Calculated properties

Formula, Symmetry, System, Method, Remark, Result, measured
InLiRh2, Fm-3m, -, GAM, without LO-TO splitting, highest-frequency Γ mode without LO–TO splitting 401 cm-1, -
GeNb3C3Sn, Amm2, -, OFR2, doubtful: it includes the strain energy of another functional's geometry, formation enthalpy 0.30 eV atom⁻¹, -
AgRb3Te, P63/m, -, SOGGA, -, calculated energy band gap 0.00 eV, -
Cr7Nb, I4/mmm, -, r2SCAN+rVV10, -, DOS within ~0.2 eV of E_F 0.592 states/eV per atom, -
Ir5Si, Cmmm, -, MS-B86bl, doubtful: it includes the strain energy of another functional's geometry, formation enthalpy -0.08 eV atom⁻¹, -
Hg3ZnTe4, I-42m, -, GAM, -, frequency of the lowest Γ-point optical mode (negative values denote imaginary frequencies) 21.52 cm-1, -
Zn3V2O8, P-1, -, CHGNet 0.3.0 (machine-learned potential), -, G_Hill 16.46 GPa; polycrystalline Young's modulus (Hill) 43.58 GPa; ν_VRH 0.324; v_L (polycrystal) 3.913 km s⁻¹; polycrystalline transverse sound velocity 1.997 km s⁻¹; Θ_D (elastic) 282.0 K, -
AlRuZr, Cmcm, -, MACE-MPA-0 (machine-learned potential), -, bulk modulus B_0 142 GPa, -
wurtzite InN, P63mc, -1.5% uniaxial strain along [1-100], PBEsol, -, calculated energy band gap 0.00 eV, unstrained InN (P63mc): band gap 0.67 eV (direct)
ZrNi2Zn3, P6/mmm, -, r2SCAN+rVV10, -, volume 13.8 Å3/atom, -
GaIn3As4, P-3m1, +3% shear strain between [1-100] and [0001], r2SCAN, -, E(ε) − E(0) 1.111 meV atom⁻¹; shear stress 0.500 GPa, -
Ca2FP, Pmmn, under biaxial strain of +2% in the (001) plane, r2SCANh, -, calculated energy band gap 2.12 eV, -